Task: estimate the HSE06 (partly with r2SCAN force constants) + T-matrix and Boltzmann transport result for beryllium on a lattice site in carbon (space group #227) (q = +1, S = 3/2, without phonon–carrier scattering, n_def = 1×10²⁰ cm⁻³) (remark: the same calculation in r2SCAN missed its lab check on dopants that give free carriers; leaves out scattering by the defect's spin or reorientation; from a small supercell, whose images affect the defect strongly).
Answer: mean phonon-defect scattering rate from the force-constant change alone (4 THz) 0.24 ns⁻¹, mean phonon-defect scattering rate from the force-constant change alone (6 THz) 1.3 ns⁻¹, mean phonon-defect scattering rate from the force-constant change alone (8 THz) 4.4 ns⁻¹, mean phonon-defect scattering rate from the force-constant change alone (12 THz) 64 ns⁻¹, mean phonon-defect scattering rate from the force-constant change alone (16 THz) 140 ns⁻¹ and mean phonon-defect scattering rate from the force-constant change alone (24 THz) 110 ns⁻¹

Task: estimate the HISS result for a Ga vacancy near the SiO2 interface on both polar faces of Al0.25Ga0.75N (5.8 Å into the Al0.25Ga0.75N from interface 1, the metal face, (0001), of Al0.25Ga0.75N against SiO2, at a site bonded to 4 N, Fermi level at the VBM of Al0.25Ga0.75N, against α-Ga) (remark: one site in one model; not converged with the cell's size; an unsure charge correction; a hybrid's energy for a metal is a doubtful reference; not checked against measurements).
Answer: formation energy (charge -2) 12.20 eV and formation energy (charge -3) 14.96 eV

Task: estimate the PBEsol ΔSCF on r2SCAN+rVV10 geometries result for an F atom (bonded to Ga of the surface) of reacted XeF2 (split into Xe (with no bond to the surface), F (on Ga) and F (on As)) on bare In0.5Ga0.5As(110) (coverage 0.69 per nm²) (remark: its lab check passed, but had no case like this; the alloy is an ordered stand-in; other products may be lower).
Answer: core-level F 1s binding energy (from the vacuum level of the adsorbate-free surface, calibrated to one measured line) 688.08 eV

Q: What does PBEsol on r2SCAN geometries give for one impact of a neutral 25 eV Ne atom on monoclinic-phase HfO2(-111) without adsorbates (0 K slab, normal-incidence trajectory whose line lies 0.80 Å from O 1.2 Å under the top and 1.59 Å from Hf 1.2 Å under the top) (remark: not checked against measurements; one trajectory, not a mean)?
A: The lasting energy change (of the relaxed slab holding the Ne and whatever left it, at rest, over the untouched slab and the free projectile) is 2.34 eV.

Q: What does HSE give for aluminum-site hafnium complexed with an aluminum-site vacancy in wurtzite aluminium nitride (space group #186) (charge -1, spin 1/2, about C1 symmetry, nucleus: Al with 4 N at 1.87 to 1.90 Å, 1.87 Å from the atom with the most spin) (remark: the isotropic part lacks core polarization)?
A: The isotropic ²⁷Al hyperfine coupling a is -29.4 MHz and the axial ²⁷Al hyperfine coupling b (A∥ = a + 2b) is 1.09 MHz.

Q: What does r2SCAN on HSE06 geometries give for magnesium-site mercury in periclase (magnesia) (charge +2, spin 1, about Oh symmetry, nucleus: Hg with 6 O at 2.15 to 2.16 Å, part of the defect and with the most spin)?
A: The net spin on the atom (in its Voronoi cell) is 0.394 electrons.

Task: estimate the r2SCAN ΔSCF result for an O atom (neighbours In at 2.05 Å (which has 5 O), In at 2.16 Å (5 O), Zn at 2.16 Å (5 O), Zn at 2.30 Å (4 O); 2.85 Å from the defect) at an O vacancy holding one H (charge +1; as H on metal; the missing O was bonded to 2 In and 1 Zn; nearest metals Zn at 1.9 Å, In at 2.2 Å, In at 2.5 Å, Zn at 3.2 Å and In at 3.2 Å) in amorphous In-Zn oxide (In:Zn = 5:1) (remark: not checked against measurements; a learned potential made the glass; without the cell's charged background, about 0.2 eV higher per unit of positive charge).
Answer: core-level O 1s binding-energy shift (relative to its element's mean in the defect-free film) -0.09 eV

Task: estimate the r²SCAN result for an O atom (bonded to 1 Ga and 3 Zn; 2.89 Å from the defect) at interstitial H (charge -1; as H on metal; nearest metals Zn at 1.6 Å, Zn at 1.6 Å, Zn at 2.8 Å, Zn at 2.9 Å and Zn at 3.2 Å) in amorphous GaZnO_x (Ga/Zn = 1/5) (remark: such values missed their lab check; a learned potential made the glass; usually not the lowest form at this charge; includes a lasting rearrangement of the glass).
Answer: quadrupole coupling C_Q of ¹⁷O -2.57 MHz and field-gradient asymmetry η 0.67

Task: estimate the harmonic transition-state theory on optB88-vdW//rev-vdW-DF2 result for the reaction Al(CH3)* → Al* + CH3* on Al-terminated D023-ZrAl3(110) (remark: the same calculation in rev-vdW-DF2 missed its lab check on barriers).
Answer: log10 of the forward rate constant in s⁻¹ (200 °C) 3.6, log10 of the forward rate constant in s⁻¹ (300 °C) 5.1, log10 of the forward rate constant in s⁻¹ (400 °C) 6.1 and log10 of the backward rate constant in s⁻¹ (300 °C, per site at unit coverages) 6.1

Task: estimate the r²SCAN result for an O atom (bonded to 2 In and 2 Zn; 3.06 Å from the defect) at an O vacancy holding one H (charge +1; as H on metal; the missing O was bonded to 3 In; nearest metals In at 2.0 Å, In at 2.3 Å, In at 3.4 Å, In at 3.6 Å and In at 3.8 Å) in amorphous InZnO_x (In/Zn = 2/1) (remark: not checked against measurements; a learned potential made the glass; without the cell's charged background, about 0.2 eV higher per unit of positive charge; with the core hole its sign may differ).
Answer: initial-state O 1s binding-energy shift (relative to its element's mean in the defect-free film) 0.35 eV and initial-state O 1s binding-energy shift (relative to the same atom without the defect) 0.00 eV

Task: estimate the r²SCAN result for Pb on Ga's site in zinc-blende GaP (space group F-43m) (remark: this charge state isn't settled).
Answer: Bader charge of the Pb atom (defect charge +1) 0.75 e and Bader charge of the Pb atom (defect charge -1) 0.63 e

Q: What does r2SCAN ΔSCF give for an O atom (of a hydroxyl; neighbours In at 2.16 Å (which has 6 O), In at 2.30 Å (5 O), In at 2.37 Å (6 O); H at 0.979 Å; 0.98 Å from the defect) at interstitial H (charge +1; as a hydroxyl; nearest metals In at 2.5 Å, In at 2.5 Å, In at 2.6 Å, In at 3.1 Å and Ga at 3.3 Å) in amorphous In-Ga-Zn oxide (In:Ga:Zn = 3:2:1) (remark: a learned potential made the glass; without the cell's charged background, about 0.2 eV higher per unit of positive charge)?
A: The core-level O 1s binding-energy shift (relative to its element's mean in the defect-free film) is 1.41 eV.

Q: What does r2SCAN on r2SCAN+rVV10 geometries give for a W atom (in C5O5W; bonded to 5 C, and to 2 Pt of the surface) of the adsorbed product of the step W(CO)6 → W(CO)5* + CO* on bare (111)-oriented platinum surface (0.94 nm⁻² coverage) (remark: the program warned about the relaxation's electronic state; the product may have lower forms)?
A: The Bader charge of W (ground state) is 1.62 e, the Bader charge of W (with the core hole, counting its charge) is 1.23 e and the adsorbate's gain of Bader electrons with the core hole (which overstates the charge transfer) is 1.04.

Q: What does r2SCAN with half a core hole give for the O atom (of those within 4 Å) whose 1s level changes most at an O vacancy (charge 0) in amorphous InGaZnO4 (cooled at 270 K/ps) (remark: such values missed their lab check; a learned potential made the glass; some sites may ionize in a larger cell; some sites aren't minima in HSE06; some sites include a lasting rearrangement of the glass)?
A: The shift of the onset of the O K-edge absorption (relative to the same atom without the defect, mean over 32 sites) is -0.41 eV, the shift of the onset of the O K-edge absorption (relative to the same atom without the defect, lowest of 32 sites) is -1.07 eV, the shift of the onset of the O K-edge absorption (relative to the same atom without the defect, highest of 32 sites) is 0.84 eV, the scatter (1σ) of the shift of the onset of the O K-edge absorption (over 32 sites) is 0.38 eV, the shift of the onset of the O K-edge absorption (relative to the same atom without the defect, mean over the 3 sites where it's bonded to 2 Ga and 1 Zn) is -0.19 eV and the shift of the onset of the O K-edge absorption (relative to the same atom without the defect, mean over the 3 sites where it's bonded to 2 In, 1 Ga and 1 Zn) is -0.68 eV.

Task: estimate the r²SCAN result for As on a Si site at the Si-terminated CoSi2(111)/N-terminated wurtzite AlN(000-1) coincidence interface (most energetically favourable site, 1 impurity atom per 1.10 nm², cell matching 9:13, misorientation 13.9°, strain on AlN 0.7%/0.7%) (remark: an idealized interface, with no sites tried inside the AlN).
Answer: shortest As-Co distance from the solute 2.34 Å, shortest As-Si distance from the solute 2.70 Å, Bader charge of the As solute -0.20 e and Voronoi volume of the As solute 16.1 Å³

Task: estimate the PBEsol at r2SCAN's lattice result for interstitial hydrogen complexed with interstitial oxygen in cubic yttrium(III) oxide (space group #206) (C1 geometry, q = +1) (remark: the structure may be metastable in r2SCAN).
Answer: bond length H-O (at the defect) 1.009 Å, distance H···O (to the nearest acceptor that the defect's H faces) 1.829 Å and bond length O-O (at the defect) 1.471 Å

Q: What does CCSD(T)//ωB97X-D3(BJ) give for the gas-phase dissociative electron attachment e⁻ + Si(NMe2)2(OH) → Si(NMe2)2 + OH⁻ (remark: not checked against measurements)?
A: The thermochemical threshold energy at 0 K is 1.65 eV.

Task: estimate the ωB97M-V//r2SCAN+rVV10 result for the ligand transfer F* + HCOOH → HCOO* + HF, which hands HCOO to a top Al atom (originally bonded to 2 O and 2 F) on a-Al2O3 with 7.2 F/nm² (1.11 nm² supercell) (remark: r2SCAN+rVV10 missed its lab check on barriers; no saddle was found; one patch of a glass that a learned potential made; the barrier may be largely the molecule's release from another site; the ligand ends on another atom; the surface is metastable, as it has a lower form).
Answer: activation barrier (from the adsorbed state) 1.08 eV

Q: What does RPBE on r2SCAN geometries give for aluminum-site germanium in Ru2Al3 (space group #139) (lowest-energy inequivalent site, rich limits bounded by the elemental phases or spontaneous vacancy formation, competing compounds not considered) (remark: not checked against measurements)?
A: The solution energy (Ru-rich, Ge from bulk Ge) is -0.56 eV and the solution energy (Al-rich, Ge from bulk Ge) is 0.56 eV.

Q: What does TASK give for P on Si's site with added H near the interface of Si4O5N2 on Si(001) (7.7 Å into the Si from interface 1) (remark: one site in one model; its depth differs with its charge; the same calculation in HSE06 missed its lab check)?
A: The transition level above valence band of Si (+2/0) is 0.02 eV.

Task: estimate the LAK on r2SCAN geometries result for an H atom (of a hydroxyl; nearest O at 0.971 and 2.04 Å; its O has Ga at 1.91 Å (which has 5 O), Zn at 2.07 Å (5 O)) at interstitial H (charge +1; as a hydroxyl; nearest metals Ga at 2.3 Å, Ga at 2.4 Å, Zn at 2.5 Å, Zn at 2.9 Å and Ga at 3.1 Å) in amorphous multicomponent oxide with In, Ga and Zn cations in a mole ratio of 1:3:2 (remark: such values missed their lab check, which had only other elements; a learned potential made the glass; includes a lasting rearrangement of the glass).
Answer: quadrupole coupling C_Q of ²H 0.276 MHz and field-gradient asymmetry η 0.08

Q: What does r2SCAN+rVV10 give for an O atom (bonded to C, and to Zr of the surface; O-C 1.29 Å, O-surface Zr 2.16 Å) of intact adsorbed CoCp(CO)2 on clean (-111)-oriented monoclinic ZrO2 surface (0.75 nm⁻² coverage)?
A: The height above the adsorbate-free surface's top heavy atom is 1.2 Å.

Task: estimate the HSE06 on r2SCAN geometries result for an O atom (bonded to 3 Ga; 2.53 Å from the defect) at interstitial H (charge -1; as a hydroxyl; nearest metals Ga at 2.4 Å, Ga at 2.5 Å, Ga at 2.7 Å, Ga at 2.7 Å and Ga at 2.8 Å) in amorphous Ga2O3 (remark: such values missed their lab check; a learned potential made the glass; metals trap two of the electrons).
Answer: quadrupole coupling C_Q of ¹⁷O 5.62 MHz

Q: What does a mean-field microkinetic model on rev-vdW-DF2 (worse than guessing on published processes) give for Rh growth on Rh(100) by thermal ALD with alternating pulses of Rh(Cp)(COD) and N2H4 (doses: 10 Pa for 2 s then 100 Pa for 10 s, with 5 s purges, cod: 1,5-cyclooctadiene) (remark: this model missed its lab check; the model has no sink for the precursor's carbon, so any that stays limits growth; self-limited growth; the cycles swing, perhaps falsely, and their mean is taken)?
A: The net Rh growth per cycle (400 °C) is 0.24 atoms/nm².

Task: estimate the PBE0-D3(BJ)//ωB97X-D3(BJ) result for the gas-phase dissociative electron attachment e⁻ + SnMe3(NiPr2) → SnMe3⁻ + NiPr2 (remark: not checked against measurements).
Answer: thermochemical threshold energy at 0 K 1.04 eV

Q: What does harmonic transition-state theory on optB88-vdW//rev-vdW-DF2 give for the reaction N2O* → N2* + O* on Mo(110) precovered with 1.8 CH2CHCHCH2 per nm² (1.12 nm² cell) (remark: the same calculation in rev-vdW-DF2 missed its lab check on clean surfaces' barriers; the layer has a lower arrangement that the search missed; the layer rearranges into a higher form than its reference, and a lower one may exist; no saddle, as the path falls straight to the products)?
A: The log10 of the backward rate constant in s⁻¹ (300 °C, per site at unit coverages) is -15.9 and the log10 of the reaction probability per collision from the gas (300 °C, if the layer doesn't block it) is 0.0.

Q: What does RPBE give for Ti at the coherent interface of Rh(111) with Ru(0001) (one solute atom per 0.75 nm², matched at 1:1 surface cells, rotated by 0°, Ru strained by -0.6% and -0.6%) (remark: the same calculation in r2SCAN missed its lab check; an idealized interface, with no sites tried inside the Ru; the conductor would break within itself first)?
A: The Rice-Wang change in the work of separation per solute atom (negative if embrittling) (solute on the Ru fracture surface) is 1.67 eV.

Task: estimate the r2SCAN-D4//rev-vdW-DF2 result for Ga(F6-acac)3 in the solid state (P21/c molecular solid, 4 f.u. in each primitive cell, hypothetical packing borrowed from the analogous chromium compound) (remark: the same calculation in rev-vdW-DF2 missed its lab check on differences between like compounds; melting and decomposition are ignored; this method overstates metal-organics' vapor pressures, on average over tenfold; a very soft mode may overstate the entropy and pressure).
Answer: log10 of the vapor pressure in Pa (0 °C) -1.9, log10 of the vapor pressure in Pa (25 °C) 0.0 and log10 of the vapor pressure in Pa (50 °C) 1.7

Q: What does HSE give for S on O's site next to Zr on Si's site in alpha-quartz SiO2 (space group P3221) (net spin 0 μB at charge 0 and 1 μB at charge -1)?
A: The transition level above valence band (0/-1) is 7.06 eV and the transition level below conduction band (0/-1) is 0.77 eV.

Q: What does ωB97M-V/SMD//B3LYP-D4 give for the oxidative attack of ClO⁻ on the Si–Si bond of the SiH2(OH)–SiH3 cluster model of Si in water (3 additional explicit water molecules, 1 M etchant, single-step oxidation) (remark: this method missed its lab check; the change with temperature is unreliable; only the oxidant's O transfer was searched, and its Cl transfer may be much faster)?
A: The Gibbs energy barrier at 80 °C (largest rise from the reactants or any minimum reached first) is 47.3 kJ/mol and the log10 of the Eyring rate per bond in s⁻¹ (80 °C, 1 mol/L of etchant) is 5.9.

Task: estimate the RPBE result for C segregant at the N-terminated Ir(111)/TiN(111) coincidence interface (1.02 nm² of interface per solute atom, surface cell ratio 16:13, relative rotation 13.9°, residual TiN strain 0.8% / 0.8%) (remark: the same calculation in r2SCAN missed its lab check; an idealized interface, with no sites tried inside the TiN).
Answer: Rice-Wang change in the work of separation per solute atom (negative if embrittling) (solute on the Ir fracture surface) -0.34 eV

Task: estimate the rev-vdW-DF2 on r2SCAN+rVV10 geometries result for the reaction Nb-O + HBr → Nb-Br + H-O of one molecule with one Nb-O bond in amorphous Nb2O5 (mean over 3 typical bonds) (remark: the same calculation in r2SCAN+rVV10 missed its lab check on reaction energies; a learned potential made the glass; the search is unsure in glasses with a metal; many such bonds gave no path; at some sites the attacked bond doesn't fully break).
Answer: reaction energy (from the free gas and the empty glass, negative if favourable) 0.05 eV